PBEsol on HSE06 geometries run on 3C-CSi, molybdenum on the silicon site, 3C polytype, charge +1, spin 1/2, about D2d symmetry, nucleus: C with 4 Si at 1.88 to 1.89 Å, 3.63 Å from the atom with the most spin, mean of 4 alike finished: isotropic HFCC for ¹³C = -0.79 MHz, dipolar ¹³C hyperfine coupling constant T (A∥ = a_iso + 2T) = 0.20 MHz, integrated spin magnetization in the atom's Voronoi volume = 0.000 electrons